r2SCAN+rVV10 gives tetragonal (P42/nmc) HfO2 with Sn on 6.25% of the cation sites (clamped to the polar phase's (001) plane at 0% biaxial strain, in its own lowest orientation, one quasi-random Hf30Sn2O64 cell) (remark: the tetragonal cell is distorted, and is tetragonal only on average) a Sn effective coordination number of 5.9, an average bond distance of Sn to its bonded neighbors of 2.051 Å, a Hf effective coordination number of 6.4, an average bond distance of Hf to its bonded neighbors of 2.124 Å, an O effective coordination number of 3.2 and an average bond distance of O to its bonded neighbors of 2.119 Å.